First-principles data

Compound & Symmetry & System & measured & Method & Work function [eV] \\
\hline
K2MoCl6 (potassium hexachloromolybdate(IV)) & Fm-3m & (111)-oriented surface, 22.5 Å film & - & revPBE & 5.02 \\
TiGe2 (titanium digermanide) & - & (010)-oriented film, about 11 Å thick & - & DFT-LDA & 4.81 \\
AlSb (aluminum antimonide) & - & (100)-oriented film, about 14 Å thick, with As for the outermost Sb & - & DFT-LDA & 4.38 \\
MnNiAs & F-43m & (110) surface, 10.0 Å film & - & GGA-PBEsol & 4.53 \\
WC-type niobium nitride (11-20) surface & - & 5.9 Å film & NbN (phase not stated): work function = 3.92 eV & DFT-LDA & 4.29 \\
ordered Ta0.5Nb0.5C & - & (10-10)-oriented film, about 8 Å thick, with Ge for the outermost C & - & GGA-PBE & 5.05 \\
NiPd (11-20) surface & P-6m2 & 8.1 Å film & - & GGA-PBE & 4.68 \\
BiGaMg4 (11-20) surface & R-3m & 7.0 Å film & - & GGA-PBE & 3.49 \\
MoTiN2 & - & (10-10)-oriented film, about 7 Å thick, with P for the outermost N & - & PW91 & 4.99 \\
half-Heusler PtTiGe (110) surface & - & 6.2 Å film & - & DFT-LDA & 4.57 \\
SnNbSe2Te2 & P2/m & 2D sheet, 2 layers & - & PBE+D3(BJ) & 5.14 \\
Ta (tantalum) & - & (110)-oriented film, about 14 Å thick, with Au for the outermost Ta & - & GGA-PBE & 4.33 \\
hcp La & P63/mmc & (0001) surface, 11.9 Å film & La (phase not stated): work function = 3.3 eV (thermionic) & r2SCAN meta-GGA & 3.27 \\
ordered Zr0.5Ti0.5Si2 (010) surface & Amm2 & 5.4 Å film & - & GGA-PBEsol & 4.44 \\
TiFe & Pm-3m & (110) surface, 4.1 Å film & - & r2SCAN meta-GGA & 4.32 \\
AgF2 & P21/c & sheet, 1 layer & - & PBE+D3(BJ) & 7.09 \\